{"formula": "CaSn2Sb2", "sg": "P-3m1, No. 164", "xc": "PBEsol", "remark": "doubtful: the cell is unstable against strain in DFT", "elastic tensor component C11 [GPa]": 49.21, "elastic tensor component C12 [GPa]": 72.43, "elastic tensor component C13 [GPa]": 15.04, "elastic tensor component C33 [GPa]": 64.84, "elastic tensor component C44 [GPa]": 11.95}
{"formula": "LaYO3", "sg": "P-6m2, No. 187", "xc": "PET-OMAD-S (machine-learned potential)", "elastic tensor component C11 [GPa]": 126.2, "elastic tensor component C12 [GPa]": 85.75, "elastic tensor component C13 [GPa]": 54.65, "elastic tensor component C33 [GPa]": 290.1, "elastic tensor component C44 [GPa]": -0.63}
{"formula": "Ag2InSn", "sg": "P4/mmm, No. 123", "xc": "SevenNet-0 (machine-learned potential)", "remark": "doubtful: it relaxed to a cell whose proportions differ from the given one's by over 8%", "elastic tensor component C11 [GPa]": 57.50, "elastic tensor component C12 [GPa]": 52.75, "elastic tensor component C13 [GPa]": 51.79, "elastic tensor component C33 [GPa]": 70.98, "elastic tensor component C44 [GPa]": 2.51}
{"formula": "RuIrGeTi", "sg": "P4mm, No. 99", "xc": "PBEsol", "remark": "doubtful: the cell is unstable against strain in DFT", "elastic tensor component C11 [GPa]": 219.0, "elastic tensor component C12 [GPa]": 303.8, "elastic tensor component C13 [GPa]": 161.3, "elastic tensor component C33 [GPa]": 385.5, "elastic tensor component C44 [GPa]": 58.55}
{"formula": "fcc Cu", "xc": "LDA", "elastic tensor component C11 [GPa]": 247.6, "elastic tensor component C12 [GPa]": 175.4, "elastic tensor component C44 [GPa]": 110.3, "ν (Hill average)": 0.342, "isotropic aggregate V_P [km s⁻¹]": 5.489, "aggregate shear-wave velocity V_S [km s⁻¹]": 2.691, "observed": "C11 = 168 GPa (fcc, single crystal), C12 = 121 GPa (fcc, single crystal, 298 K), C44 = 75.4 GPa (fcc), Poisson's ratio = 0.35 (fcc), longitudinal speed of sound = 4700 m/s, or 4.7 km/s (typical value), transverse speed of sound = 2250 m/s (polycrystal, ultrasonic)"}
{"formula": "NaNGeO", "sg": "R3m", "xc": "vdW-DF2", "remark": "doubtful: the cell is unstable against strain in DFT", "elastic tensor component C11 [GPa]": 36.47, "elastic tensor component C12 [GPa]": 15.41, "elastic tensor component C13 [GPa]": 19.18, "elastic tensor component C33 [GPa]": 92.10, "elastic tensor component C44 [GPa]": -14.94}
{"formula": "TiNbSi", "sg": "P3m1, No. 156", "xc": "PET-MAD-S 1.6 (machine-learned potential)", "elastic tensor component C11 [GPa]": 166.2, "elastic tensor component C12 [GPa]": 101.3, "elastic tensor component C13 [GPa]": 111.5, "elastic tensor component C33 [GPa]": 212.2, "elastic tensor component C44 [GPa]": 59.88}
{"formula": "CaGe2", "sg": "I4/mmm", "xc": "PBEsol", "remark": "doubtful: the cell is unstable against strain in DFT", "elastic tensor component C11 [GPa]": 53.42, "elastic tensor component C12 [GPa]": 30.22, "elastic tensor component C13 [GPa]": 10.48, "elastic tensor component C33 [GPa]": 169.9, "elastic tensor component C44 [GPa]": -21.26}
{"formula": "CuRhO2", "sg": "R-3m", "case": "on the lattice of CuAlO2", "xc": "PET-OMat-S (machine-learned potential)", "elastic tensor component C11 [GPa]": 313.0, "elastic tensor component C12 [GPa]": 228.3, "elastic tensor component C13 [GPa]": 303.7, "elastic tensor component C33 [GPa]": 695.8, "elastic tensor component C44 [GPa]": -3.36}
{"formula": "CaSnN2", "sg": "R-3m, No. 166", "xc": "PBEsol", "remark": "doubtful: the cell is unstable against strain in DFT", "elastic tensor component C11 [GPa]": 86.76, "elastic tensor component C12 [GPa]": 32.98, "elastic tensor component C13 [GPa]": 41.37, "elastic tensor component C33 [GPa]": 209.3, "elastic tensor component C44 [GPa]": -18.27}
{"formula": "ordered Nb0.5Ta0.5Ru", "sg": "Fm-3m, No. 225", "xc": "PET-OMAD-S (machine-learned potential)", "remark": "doubtful: the cell is unstable against strain in DFT", "elastic tensor component C11 [GPa]": 246.9, "elastic tensor component C12 [GPa]": 249.6, "elastic tensor component C44 [GPa]": 74.22}
{"formula": "anatase-type ZrO2", "xc": "PET-OMAD-S (machine-learned potential)", "elastic tensor component C11 [GPa]": 320.0, "elastic tensor component C12 [GPa]": 105.8, "elastic tensor component C13 [GPa]": 136.9, "elastic tensor component C33 [GPa]": 204.9, "elastic tensor component C44 [GPa]": -1.58}
{"formula": "W", "sg": "P6/mmm", "xc": "PBEsol", "remark": "doubtful: the cell is unstable against strain in DFT", "elastic tensor component C11 [GPa]": 356.8, "elastic tensor component C12 [GPa]": 351.6, "elastic tensor component C13 [GPa]": 133.8, "elastic tensor component C33 [GPa]": 691.1, "elastic tensor component C44 [GPa]": -87.24}
{"formula": "LiHgN", "sg": "F-43m", "xc": "PET-OMAD-S (machine-learned potential)", "remark": "doubtful: the cell is unstable against strain in DFT", "elastic tensor component C11 [GPa]": 154.1, "elastic tensor component C12 [GPa]": 41.61, "elastic tensor component C44 [GPa]": -27.12}
{"formula": "NbTiMo", "sg": "I4mm, No. 107", "xc": "PBEsol", "remark": "doubtful: the cell is unstable against strain in DFT", "elastic tensor component C11 [GPa]": 269.6, "elastic tensor component C12 [GPa]": 122.8, "elastic tensor component C13 [GPa]": 128.0, "elastic tensor component C33 [GPa]": 254.9, "elastic tensor component C44 [GPa]": -35.58}
{"formula": "V2TlS2", "sg": "I4/mmm, No. 139", "xc": "PBEsol", "remark": "doubtful: the cell is unstable against strain in DFT", "elastic tensor component C11 [GPa]": 101.3, "elastic tensor component C12 [GPa]": 120.9, "elastic tensor component C13 [GPa]": 40.36, "elastic tensor component C33 [GPa]": 79.24, "elastic tensor component C44 [GPa]": 23.16}
{"formula": "BiGaN2", "sg": "P-4m2, No. 115", "xc": "PBEsol", "remark": "doubtful: the cell is unstable against strain in DFT", "elastic tensor component C11 [GPa]": 177.3, "elastic tensor component C12 [GPa]": 73.49, "elastic tensor component C13 [GPa]": 108.4, "elastic tensor component C33 [GPa]": 179.2, "elastic tensor component C44 [GPa]": -102.3}
{"formula": "HfNb2C", "sg": "P63/mmc, No. 194", "xc": "PET-OMat-S (machine-learned potential)", "elastic tensor component C11 [GPa]": 169.6, "elastic tensor component C12 [GPa]": 200.9, "elastic tensor component C13 [GPa]": 90.95, "elastic tensor component C33 [GPa]": 270.7, "elastic tensor component C44 [GPa]": 22.82}
{"formula": "YC2", "sg": "P6/mmm, No. 191", "xc": "PET-OMat-S (machine-learned potential)", "elastic tensor component C11 [GPa]": 84.31, "elastic tensor component C12 [GPa]": 270.3, "elastic tensor component C13 [GPa]": 147.2, "elastic tensor component C33 [GPa]": 297.8, "elastic tensor component C44 [GPa]": 167.2}
{"formula": "NaCl-type LaSb", "xc": "PET-OMAD-S (machine-learned potential)", "elastic tensor component C11 [GPa]": 129.9, "elastic tensor component C12 [GPa]": 27.89, "elastic tensor component C44 [GPa]": -2.49, "highest Γ-point phonon frequency of the simulation cell [1/cm]": 108.3}
{"formula": "Y2ScGaN4", "sg": "R-3m, No. 166", "case": "in the Y2ScInN4 lattice", "xc": "PBEsol", "elastic tensor component C11 [GPa]": 265.2, "elastic tensor component C12 [GPa]": 105.3, "elastic tensor component C13 [GPa]": 53.82, "elastic tensor component C33 [GPa]": 311.2, "elastic tensor component C44 [GPa]": 48.75}
{"formula": "Ti2NbCN2", "sg": "P3m1, No. 156", "xc": "PBEsol", "remark": "doubtful", "elastic tensor component C11 [GPa]": 550.6, "ν (Hill average)": 0.233, "isotropic aggregate V_P [km s⁻¹]": 9.365}
{"formula": "NbW3", "sg": "Pm-3m, No. 221", "xc": "PBE", "remark": "doubtful: the cell is unstable against strain in DFT", "elastic tensor component C11 [GPa]": -32.44, "elastic tensor component C12 [GPa]": 390.2, "elastic tensor component C44 [GPa]": -172.1}
{"formula": "TiS", "sg": "P4/nmm, No. 129", "case": "in the ZrS lattice", "xc": "CHGNet 0.3.0 (machine-learned potential)", "elastic tensor component C11 [GPa]": 83.22, "elastic tensor component C12 [GPa]": 40.83, "elastic tensor component C13 [GPa]": 26.00, "elastic tensor component C33 [GPa]": 5.51, "elastic tensor component C44 [GPa]": 18.74}